DFT results

Compound, Case, Functional, Remark, Result
non-polar orthorhombic (Pbcn) HfO2 with Ga on 18.8% of the cation sites and compensating vacancies on 4.69% of the O sites, "stress-free, one quasi-random Hf26Ga6O61 cell", r²SCAN+rVV10, -, ECN(Ga) 4.7; average first-shell bond length of Ga 1.927 Å; ECN(Hf) 5.7; average first-shell bond length of Hf 2.073 Å; ECN(O) 2.8; average first-shell bond length of O 2.043 Å
"Ga-Nb co-doped Pbcn HfO2 (12.5 cat.% Ga, 12.5 cat.% Nb)", "unstressed, disorder represented by a single Hf24Ga4Nb4O64 quasirandom cell", r²SCAN+rVV10, -, ECN(Ga) 5.5; average first-shell bond length of Ga 1.999 Å; ECN(Hf) 5.8; average first-shell bond length of Hf 2.074 Å; ECN(Nb) 5.5; average first-shell bond length of Nb 1.977 Å
zinc blende GaN doped with 16.7% Gd on the cation sites, "unstressed, disorder represented by a single Ga40Gd8N48 quasirandom cell", r²SCAN+rVV10, -, ECN(Ga) 4.0; average first-shell bond length of Ga 1.961 Å; ECN(Gd) 4.0; average first-shell bond length of Gd 2.237 Å; ECN(N) 3.7; average first-shell bond length of N 1.980 Å
tetragonal P42/nmc Hf0.5Zr0.5O2 with Ga substituting 6.25% of the cation sites and charge-compensating vacancies on 1.56% of the O sites, "polar-phase (111) in-plane lattice, ε_∥ = +2%, this phase in its lowest-energy epitaxial orientation, single quasirandom Hf15Zr15Ga2O63 supercell", r²SCAN+rVV10, "the tetragonal cell is distorted, and is tetragonal only on average", ECN(Ga) 4.1; average first-shell bond length of Ga 1.898 Å; ECN(Hf) 6.0; average first-shell bond length of Hf 2.106 Å; ECN(Zr) 6.6; average first-shell bond length of Zr 2.156 Å
wurtzite GaN doped with 33.3% Gd on the cation sites, "film orientation (0001), 0% biaxial strain, Ga32Gd16N48 simulation cell, one quasi-random structure", r²SCAN+rVV10, -, ECN(Ga) 3.9; average first-shell bond length of Ga 1.975 Å; ECN(Gd) 4.0; average first-shell bond length of Gd 2.262 Å; ECN(N) 3.5; average first-shell bond length of N 2.022 Å
layered hexagonal (held flat) GaN with Ca on 16.7% of the cation sites and Si on 16.7% of the cation sites, "stress-free, one quasi-random Ga32Ca8Si8N48 cell", r²SCAN+rVV10, -, ECN(Ga) 3.6; average first-shell bond length of Ga 1.958 Å; ECN(Ca) 4.7; average first-shell bond length of Ca 2.277 Å; ECN(Si) 3.7; average first-shell bond length of Si 1.781 Å
"Mg-doped GaN in the planar-constrained layered hexagonal phase (6.25% cation substitution, compensating vacancies at 2.08% of N sites)", "unstressed, disorder represented by a single Ga45Mg3N47 quasirandom cell", r²SCAN+rVV10, -, ECN(Ga) 3.7; average first-shell bond length of Ga 1.953 Å; ECN(Mg) 4.1; average first-shell bond length of Mg 2.059 Å; ECN(N) 3.8; average first-shell bond length of N 1.957 Å
"zb-GaN:Ca,Si with Ca on 12.5% and Si on 12.5% of cation sites", "unstressed, disorder represented by a single Ga36Ca6Si6N48 quasirandom cell", r²SCAN+rVV10, -, ECN(Ga) 3.9; average first-shell bond length of Ga 1.950 Å; ECN(Si) 3.9; average first-shell bond length of Si 1.773 Å; ECN(Ca) 4.0; average first-shell bond length of Ca 2.239 Å
"layered hexagonal GaN alloyed with Mg and Ti (8.33% and 8.33% of the cation sublattice, respectively), flat layers imposed", "unstressed, disorder represented by a single Ga40Mg4Ti4N48 quasirandom cell", r²SCAN+rVV10, -, ECN(Ga) 3.7; average first-shell bond length of Ga 1.958 Å; ECN(Mg) 4.2; average first-shell bond length of Mg 2.074 Å; ECN(Ti) 4.2; average first-shell bond length of Ti 1.969 Å
"GaN:Mg,O (rock salt, Mg cation fraction 2.08%, O anion fraction 2.08%)", "unstressed, disorder represented by a single Ga47MgN47O quasirandom cell", r²SCAN+rVV10, -, ECN(Ga) 6.0; average first-shell bond length of Ga 2.104 Å; ECN(Mg) 6.0; average first-shell bond length of Mg 2.156 Å; ECN(N) 6.0; average first-shell bond length of N 2.104 Å
polar orthorhombic (Pca21) Hf0.5Zr0.5O2 with Ga on 12.5% of the cation sites and compensating vacancies on 3.12% of the O sites, "film orientation (001), +2% biaxial strain, Hf14Zr14Ga4O62 simulation cell, one quasi-random structure", r²SCAN+rVV10, the polar phase is strongly distorted, ECN(Ga) 5.0; average first-shell bond length of Ga 1.964 Å; ECN(Hf) 6.1; average first-shell bond length of Hf 2.119 Å; ECN(Zr) 6.2; average first-shell bond length of Zr 2.136 Å
"layered hexagonal GaN alloyed with Ca and Hf (25% and 25% of the cation sublattice, respectively), flat layers imposed", "unstressed, disorder represented by a single Ga24Ca12Hf12N48 quasirandom cell", r²SCAN+rVV10, -, ECN(Ga) 3.7; average first-shell bond length of Ga 1.997 Å; ECN(Ca) 4.8; average first-shell bond length of Ca 2.326 Å; ECN(Hf) 4.4; average first-shell bond length of Hf 2.106 Å